Calculated properties

* N on O's site near the interface of amorphous HfO2 on amorphous InGaZn4O7, 1.7 Å into the amorphous HfO2 from interface 2, at a site bonded to 3 Hf: HSE06 (remark: one site in one model; a metastable level; includes a wider rearrangement of the stack; not converged with the cell's size; this method missed its lab check; includes rebonding) ε_vert(+4→+5) − E_VBM(a-InGaZn₄O₇) 0.57 eV, E(q = +5, geometry of q = +4) − E(q = +5, relaxed geometry) 1.71 eV, ΔQ (+5/+4) 6.9 amu^½ Å
* substitutional nitrogen (N_O) near the interface in an amorphous Al₂O₃-on-InGaZn₄O₇ stack, both layers amorphous, 6.4 Å into the amorphous InGaZn4O7 from interface 1, at a site bonded to 1 Ga + 1 In + 2 Zn: HSE06 (remark: one site in one model; the glass itself may hold the carrier; includes a wider rearrangement of the stack; this method missed its lab check; includes rebonding) ε_vert(+1→+2) − E_VBM(a-InGaZn₄O₇) -0.11 eV, E(q = +2, geometry of q = +1) − E(q = +2, relaxed geometry) 1.59 eV, ΔQ (+2/+1) 12.2 amu^½ Å